Calculated properties

1. Hf2TaPd in P4/mmm: r2SCAN meta-GGA free-carrier plasma frequency 5.19 eV, r.m.s. Fermi speed 5.44 ×10⁵ m/s, product of electrical resistivity ρ and carrier mean free path λ 10.2 ×10⁻¹⁶ Ω m², lowest plasma frequency ω$_{p}$ 3.64 eV, largest principal value of ω$_{p}$ 5.81 eV, ρ × λ (best axis) 8.33 ×10⁻¹⁶ Ω m²
2. LaIrZn2 in R3m, 193Ir Mössbauer spectrum: r2SCAN meta-GGA Ir isomer shift δ (vs. Ir metal) 1.14 mm/s
3. tetragonal Ta-W-Rh compound Ta$_{5}$W$_{4}$Rh in P4/mmm, tetragonal: r2SCAN meta-GGA reflectance at a wavelength of 450 nm 50 %, reflectance at a wavelength of 550 nm 55 %, reflectance at a wavelength of 633 nm 60 %, reflectance at a wavelength of 650 nm 61 %
4. monoclinic La-Rh-Cu-Au compound La$_{2}$RhCuAu in P2$_{1}$/m, monoclinic: r2SCAN meta-GGA interband imaginary permittivity ε″ at 0.5 eV 72, interband imaginary permittivity ε″ at 0.75 eV 51, interband imaginary permittivity ε″ at 1 eV 35, interband imaginary permittivity ε″ at 1.25 eV 24, interband imaginary permittivity ε″ at 1.5 eV 20, interband imaginary permittivity ε″ at 2 eV 20
5. monoclinic strontium silver iron nitride Sr$_{2}$AgFe$_{2}$N$_{3}$ in C2/c, monoclinic: r2SCAN meta-GGA nearest-neighbour Fe–N distance 1.86 Å, nearest-neighbour Ag–N distance 2.21 Å, nearest-neighbour Sr–N distance 2.58 Å
6. CdMn3I8 in R-3m: r²SCAN+U+rVV10 shifted to the HSE06 gap refractive index n (λ → ∞) 2.18, optical permittivity ε$_{opt}$ 4.76, n at 589 nm 2.27, optical anisotropy Δn in the long-wavelength limit 0.055, birefringence at a wavelength of 589 nm 0.069, direct absorption onset at α = 1 μm⁻¹ 3.27 eV
7. triclinic C$_{13}$H$_{20}$O$_{3}$ in P$\bar{1}$, triclinic: r²SCAN+rVV10 energy above the convex hull 110 meV per atom, cohesive energy (E$_{coh}$) 4.60 eV/atom, D$_{calc}$ 1.34 g/cm^3
8. orthorhombic La-Cu-Au compound La$_{2}$CuAu in Pmn2$_{1}$, orthorhombic: r2SCAN meta-GGA lanthanum 5d density of states at the Fermi energy per eV per lanthanum atom 0.73, lanthanum 4f density of states at the Fermi energy per eV per lanthanum atom 0.083, copper 3d density of states at the Fermi energy per eV per copper atom 0.047, gold 5d density of states at the Fermi energy per eV per gold atom 0.043
9. Ba6Pd2N in P21/c: r2SCAN meta-GGA μ$_{0M}$ 0.011 T
10. Gd5Sn3 in P63/mcm: r2SCAN meta-GGA second-order elastic constant C$_{11}$ 122 GPa, second-order elastic constant C$_{12}$ 45.9 GPa, second-order elastic constant C$_{13}$ 28.3 GPa, second-order elastic constant C$_{33}$ 98.0 GPa, second-order elastic constant C$_{44}$ 36.2 GPa
11. rhombohedral gadolinium technetium oxide GdTc$_{3}$O$_{12}$ in R3c, rhombohedral: r2SCAN meta-GGA valence band edge splitting ΔE$_{v}$ between spin channels 0.01 eV, energy separation between the spin-up and spin-down conduction band minima 0.06 eV
12. hexagonal hafnium manganese boride HfMnB$_{4}$ in P6/mmm, hexagonal: r2SCAN meta-GGA real permittivity ε′ at 633 nm 4.5, imaginary part of the relative permittivity at 633 nm 22
13. rhombohedral rubidium bismuth uranium sulfide (Rb3Bi3US8) in R-3m, #166: r²SCAN+rVV10 absolute value of eQV_zz/h at the bismuth nucleus 73.7 MHz, highest zero-field quadrupole resonance frequency of the Bi nuclei 11.5 MHz
14. hexagonal Sc-Zr compound ScZr$_{5}$ in P$\bar{6}$2m, hexagonal: r2SCAN meta-GGA absorption cross section per unit volume of a small sphere in water from 400 to 700 nm 12 μm²/μm³, absorption cross section per unit volume of a small sphere in water from 700 to 1350 nm 4.0 μm²/μm³
15. monoclinic Ce$_{5}$Ge$_{3}$C in Pm, monoclinic: r2SCAN meta-GGA centroid of the occupied Ge 4p PDOS (E$_{F}$ = 0) -1.62 eV, occupation n_2p per C atom 3.0, centroid of the occupied C 2p PDOS (E$_{F}$ = 0) -1.81 eV
16. triclinic C$_{13}$H$_{21}$BrN$_{2}$O in P$\bar{1}$, triclinic: r²SCAN+rVV10 shifted to the HSE06 gap refractive index at 589 nm in a direction 16° from the b axis 1.58, n at 589 nm along the indicatrix axis 42° from the crystallographic c axis 1.79, refractive index at 589 nm in a direction 27° from the a axis 1.84